When BePb3S2Se2 (R3m, #160) is calculated with r2SCAN, the formation energy is -0.51 eV/atom.
We ran PBEsol on Hg4Zn4Se7Te (P3m1) and found that its formation energy is -0.39 eV/atom.
When PtCu (C2/m, #12) is calculated with PET-OMat-S (machine-learned potential), the formation energy is -0.13 eV/atom.
When InCo4NiSe8 (F-43m, #216) is calculated with r2SCAN, the formation energy is -0.36 eV/atom.
When Pt5Ga3 (Pbam, #55) is calculated with r2SCAN, the formation energy is -0.59 eV/atom.
We ran TM on Ba4Hf3TiO12 (Amm2, #38) (remark: doubtful: it includes the strain energy of another functional's geometry) and found that its formation energy is -3.47 eV/atom.
When LiIn3P2Te2 (P-4m2) is calculated with SevenNet-l3i5 (machine-learned potential), the formation energy is -0.44 eV/atom.
When Li2YbGdF8 (I-4, #82) is calculated with SevenNet-0 (machine-learned potential), the formation energy is -3.36 eV/atom.
When GeSc2S2Te2 (Imm2, #44) is calculated with PET-OMAD-S (machine-learned potential), the formation energy is -1.05 eV/atom.
We ran r2SCAN on Pb2ZnHgTe4 (P2/m, #10) and found that its formation energy is -0.28 eV/atom.
When Ti4SnC2Se (P-6m2, #187) is calculated with PET-MAD-S 1.6 (machine-learned potential), the formation energy is -1.03 eV/atom.
We ran r2SCAN on ZrRhGa (P-62m) and found that its formation energy is -0.90 eV/atom.
We ran SevenNet-l3i5 (machine-learned potential) on Hf2Co3NiSi4 (C222, #21) and found that its formation energy is -0.78 eV/atom.
When ScFeO3 (R-3c) is calculated with SCAN+rVV10, the formation energy is -2.64 eV/atom.
We ran LAK on Cs2AgSnBr5Cl (I4mm, #107) (remark: doubtful: it includes the strain energy of another functional's geometry) and found that its formation energy is -1.48 eV/atom.
When Hf2ZrSe5Te (P3m1) is calculated with r2SCAN+rVV10, the formation energy is -1.46 eV/atom.
We ran HSE06 on Ca3AsClBr2 (P4/mmm) and found that its formation energy is -2.03 eV/atom.
We ran r2SCAN-L on InScPt2Ga2 (P-3m1) and found that its formation energy is -0.72 eV/atom.
We ran LDA on HfMoSiC3 (P3m1) (remark: doubtful: it includes the strain energy of another functional's geometry) and found that its formation energy is 0.13 eV/atom.
We ran PBEsol on BaSCl (C2/m, #12) and found that its formation energy is -1.97 eV/atom.
We ran PBEsol on LiCoF4 (Cmmm, #65) (remark: not the ground state) and found that its formation energy is -2.15 eV/atom.
We ran AM05 on CuSO4 (I-4, #82) and found that its formation energy is -0.93 eV/atom. Measurements on CuSO4 (orthorhombic, Pnma) find a formation enthalpy of -769.9 kJ/mol, or -1.33 eV/atom (298 K).
When monoclinic LaTaO4 is calculated with PBEsol, the formation energy is -3.30 eV/atom.
When KGaTe2 (I-42d, #122) is calculated with PET-MAD-S 1.6 (machine-learned potential), the formation energy is -0.84 eV/atom.
When W2Ru (I4/mmm, #139) is calculated with HSE06 (remark: doubtful: it includes the strain energy of another functional's geometry), the formation energy is 0.27 eV/atom.
When CaPdGa2Ge (I4mm) is calculated with SevenNet-0 (machine-learned potential), the formation energy is -0.60 eV/atom.
We ran rev-vdW-DF2 on CoCuSn6 (R-3, #148) (remark: doubtful: it includes the strain energy of another functional's geometry) and found that its formation energy is 0.02 eV/atom.
We ran PBEsol on Al2LaSi2 (P4/mmm, #123) and found that its formation energy is -0.45 eV/atom.
When Fe3Ir (Immm, #71) is calculated with MACE-MPA-0 (machine-learned potential), the formation energy is -0.02 eV/atom.
When Sc2GeTe (P3m1) is calculated with LDA (remark: doubtful: it includes the strain energy of another functional's geometry), the formation energy is -0.96 eV/atom.
When NpB2Ge (R-3m, #166) is calculated with PBEsol, the formation energy is 0.44 eV/atom.
When Ga3Al2P4As (R3m, #160) is calculated with r2SCAN, the formation energy is -0.59 eV/atom.